[r²SCAN+U+rVV10 fit to orders] monoclinic Fe2O3 (iron(III) oxide) (C2/m, monoclinic), transition: Curie: mean-field Curie temperature from energy mapping = 825 K, Curie-Weiss temperature from energy mapping = -1394 K [expt.: Fe2O3 (α, R-3c): Curie-Weiss temperature -2940 K (from susceptibility well above the Néel temperature)]
[r2SCAN meta-GGA] orthorhombic Hf4NiIr3 (Amm2, orthorhombic): ΔH_f = -0.90 eV per atom
[PBEsol+DMFT at 600 K] rhombohedral NaCo2CrS4 (R-3m, rhombohedral), double counting: following, kelvin: 600: magnetic-ion share of the DMFT DOS at the gap edge where that share is smaller (0 if gapless or if a wide band sets the gap) = 5 %
[r2SCAN meta-GGA] cubic Ba2LaBiO6 (Fm-3m, cubic): high-frequency dielectric constant ε_∞ (r2SCAN) = 4.36
[r2SCAN meta-GGA] MgInF3 (Pm-3m): ρ = 4.82 g/cm³, energy above the convex hull of competing phases = 95 meV per atom, cohesive energy of the solid = 4.30 eV per atom
[HSE06 hybrid DFT] tetragonal CsRbPdI4 (I-4m2, tetragonal): calculated minimum vertical gap between the valence and conduction bands = 2.28 eV
[r2SCAN meta-GGA] orthorhombic BaAl2O4 (barium monoaluminate) (Ama2, orthorhombic): ρ = 4.08 g/cm³, cohesive energy of the solid = 6.27 eV per atom [expt.: BaAl2O4 (P63): density 3.99 g/cm³]
[r2SCAN meta-GGA] tetragonal KIr2Si2 (I4/mmm, tetragonal): magnetic moment = 0.00 μB/atom
[HSEsol] trigonal CaMgP2Se6 (P-31c, trigonal): magnetic moment = 0.00 μB/atom
[r²SCAN with spin-orbit coupling] monoclinic BiHgOS (C2/m, monoclinic): electronic band gap E_g at the r²SCAN+SOC level = 1.76 eV
[r²SCAN+rVV10] rhombohedral Pr5Th3S6 (R-3m, rhombohedral), NSP calculation: ρ = 7.10 g/cm³, total DOS at the Fermi energy = 1.036 per eV per atom
[r2SCAN meta-GGA] hexagonal BaAu2 (P6/mmm, hexagonal): ΔH_f = -0.82 eV per atom
[r²SCAN+D4] orthorhombic Zr3Rh2IrBi3 (Imm2, orthorhombic): ΔH_f = -0.81 eV per atom
[an optimally tuned hybrid (PBE-based)] orthorhombic Ba2ZnAs2 (Ibam, orthorhombic): optimally tuned α_SR = 26.4 %, spread of the WF selected for tuning = 3.87 Å²
[HSE06 hybrid DFT] monoclinic AuPO3 (Cc, monoclinic): calculated E_g = 3.48 eV
[r²SCAN linear response, Monte Carlo] trigonal TiVF6 (P312, trigonal), transition: Curie: Curie temperature from linear response = 94 K
[HSE06 hybrid DFT] triclinic Cd13Sb10 (P-1, triclinic): calculated E_g = 0.53 eV
[r²SCAN+rVV10] orthorhombic BaZrTe3 (Cmcm, orthorhombic): calculated E_g = 0.00 eV
[r²SCAN+U] orthorhombic CaV2O5 (Pmmn, orthorhombic): ρ = 3.69 g/cm³, energy above the convex hull of competing phases = -17 meV per atom
[r²SCAN+rVV10] orthorhombic ReF4 (rhenium tetrafluoride) (Fdd2, orthorhombic): largest atom-resolved magnetic moment = 1.28 Bohr magnetons, saturation magnetic polarisation J_s = 0.00 T, magnetic energy difference ΔE = E_other − E_FM (lowest-energy other order) = -49 meV per magnetic atom
[r²SCAN+rVV10] orthorhombic Na3Mn8As3Te5 (Pmm2, orthorhombic): V/N = 25.3 Å³ per atom
[r2SCAN meta-GGA] MoP2 (C2/m): magnetic moment = 0.00 μB/atom
[HSE06 hybrid DFT] orthorhombic RhBr2Cl (Fddd, orthorhombic): calculated E_g = 2.88 eV
[DFT (PBE)] hexagonal LiBaP (P6_3/mmc, hexagonal): ΔH_f = -0.95 eV per atom